At the LDA level, wurtzite Al₀.₇₅Sc₀.₂₅N in which Ca replaces 4.17% of the cations and O replaces 4.17% of the anions (stress-free, Al₃₄Sc₁₂Ca₂N₄₆O₂ SQS supercell, one configuration) (remark: the same calculation in r2SCAN+rVV10 missed its lab check) shows a basal-plane high-frequency permittivity ε∞,11, 3 ∥ c of 5.15 and a high-frequency relative permittivity ε∞ along c of 5.40. At the r²SCAN + T-matrix and Boltzmann transport level, Ag on Al's site in α-Al2O3 (R-3c) (charge -2, Ag relaxed off the site, no free-carrier scattering, averaged over directions) (remark: this method missed its lab check on dopants that give free carriers; the defect's scattering is probably a little low; may not be converged in the phonon mesh) shows a defect concentration for a 10% reduction in lattice thermal conductivity at 300 K of 1.5e+19 per cm³ and a defect concentration for a 50% reduction in lattice thermal conductivity at 300 K of 2.4e+20 per cm³. At the r2SCAN level, Fe on In's site at the coherent twin boundary on (111) in InAs (F-43m) (a rotation twin, charge 0) (remark: not checked against measurements) shows a ΔE_seg (site adjacent to the fault plane, nearest position, negative = segregation favored) of -0.009 eV and a Δγ per 1% of sites (dilute random solution estimate) of -0.2 mJ/m². According to LAK + Boltzmann transport with a constant mean free path, intermetallic NbPt₃ (P2₁/m) (r2SCAN-relaxed structure, a < b < c) (remark: the same calculation in r2SCAN missed its lab check; the mean Hall coefficient's sign depends on the scattering that is assumed; so anisotropic that a polycrystal's value can lie far from the mean) has a directionally averaged low-field Hall coefficient R0 at T = 295 K of -3.84 ×10⁻¹⁰ m³/C. At the PBEsol level, tetragonal (P42/nmc) ZrO2 (stress-free) (remark: the same calculation in r2SCAN+rVV10 missed its lab check) shows an E − E_Pca2_1 of 26.0 meV per formula unit. According to r2SCAN, a B substitutional on Ge (B_Ge) in zinc-blende SiGe (an ordered alloy, charge -1, Td symmetry, local vibrational mode: the highest of 2, 3-fold degenerate) has a fraction of the mode's kinetic energy localized on the defect's B atom of 0.81, a kinetic energy fraction of the mode localised on the largest contributor of the 4 Si neighbours at 2.10 Å from the defect B of 0.05, a mode KE fraction on one Si at 2.10 Å from defect B (2nd highest of 4 values) of 0.05, a kinetic energy fraction of the mode localised on the 3rd largest contributor of the 4 Si neighbours at 2.10 Å from the defect B of 0.05 and a mode KE fraction on one Si at 2.10 Å from defect B (4th highest of 4 values) of 0.05. According to DLPNO-CCSD(T)/CBS//B3LYP-D4 plus ωB97M-V/SMD solvation with no outer waters, the aqueous equilibrium [Ga(H2O)6]³⁺ + C4H4NO2⁻ ⇌ [Ga(C4H5NO2)(OH)(H2O)4]²⁺ + H2O (ligand, in any protonation state: succinimidate) (remark: the same calculation in ωB97M-V/SMD missed its lab check; the method's mean absolute error on like measurements is 9.5 log units) has a log10 of the association constant at 25 °C of 16.2. At the transition-state theory on optB88-vdW//r²SCAN+rVV10 level, dimethylbis(methylcyclopentadienyl)hafnium adsorbed on a full inhibitor layer of acetylacetone (enol) (bound by Hacac + NH2* → C5H7O2* + NH3; 3.4 per nm²), less one molecule per cell, on amorphous Si3N4 with 4.3 NH2 and 4.3 NH per nm² (1.16 nm² cell, gas at 10 Pa) (remark: not checked against measurements; one patch of a glass that a learned potential made; the slab has a lower form; with estimated vibrations) shows a log10 θ_mol,eq (fractional, non-reactive) at 250 °C of -4.1. At the ωB97M-V//ωB97X-D3(BJ) level, the gas-phase dissociation Ru(allyl)Cl(CO) → RuCl(CO) + allyl (remark: not checked against measurements; a ground state's spin is unsure) shows an energy required to break the bond at T = 0 K of 3.16 eV. According to r2SCAN, a H interstitial (Hᵢ) in Zr (P6₃/mmc) (most stable site without zero-point energy, H next to 4 Zr, H taken from H2 gas) has a solution energy E_sol excluding zero-point energy of -0.55 eV. According to transition-state theory on rev-vdW-DF2//r²SCAN+rVV10, the reaction aniline → NHPh* + H* (by N-H scission) on wurtzite CoO(0001) with 5.7 bridging OH per nm² (a model of cobalt's native oxide) (1.40 nm² cell, gas at 10 Pa) (remark: this method missed its lab check on sticking probabilities; a lower path may exist; includes a rearrangement of the surface; the product can fall back, so it assumes a further step that takes 1 s; this method nearly closes the oxide's gap; with estimated vibrations) has a base-10 logarithm of the per-site net rate in s⁻¹ at 150 °C, assuming no competing reactions of -5.4, a base-10 logarithm of the per-site net rate in s⁻¹ at 250 °C, assuming no competing reactions of -5.3, a base-10 logarithm of the per-site net rate in s⁻¹ at 350 °C, assuming no competing reactions of -6.7 and a base-10 logarithm of the per-site net rate in s⁻¹ at 450 °C, assuming no competing reactions of -7.7. At the RPBE//rev-vdW-DF2 level, AlO/Ru(0001) (remark: the same calculation in rev-vdW-DF2 missed its lab check) shows a reaction energy of formation from solid aluminum, gaseous H₂O and gaseous H₂ of -0.56 eV. According to r²SCAN+rVV10//rev-vdW-DF2, ligand dissociation (Ti(CH₃CH(CH₂)CH₃)I3* → TiI₃* + CH₃CH(CH₂)CH₃*) on the Al termination of γ-TiAl(110) (remark: the same calculation in rev-vdW-DF2 missed its lab check; the slab's lower magnetic state isn't used) has an activation barrier relative to the adsorbed reactant of 0.39 eV. At the PBE0-D3(BJ)//ωB97X-D3(BJ) level, the gas-phase dissociative electron attachment e⁻ + cyclohexanone → C6H9O (SMILES O=C1[CH]CCCC1) + H⁻ (remark: not checked against measurements) shows a thermochemical threshold Eth(0 K) of 3.07 eV. At the r2SCAN level, Zr on a lattice site (Zr_Ge) in diamond-cubic Ge (charge q = 0, with off-site relaxation of Zr) shows a Zr displacement from the ideal lattice site of 0.92 Å. At the PBEsol + Boltzmann transport with a constant mean free path level, ScGe (scandium germanide) (Cmcm) (crystal structure from r2SCAN, cell edges c, a, b in order of increasing length) (remark: the same calculation in r2SCAN missed its lab check; so anisotropic that a polycrystal's value can lie far from the mean) shows a Hall carrier density at 295 K from the absolute value of the average Hall coefficient of 2.15 ×10²² cm⁻³ and a Hall mobility at 295 K divided by the mean free path in nm of 1.84 cm² V⁻¹ s⁻¹.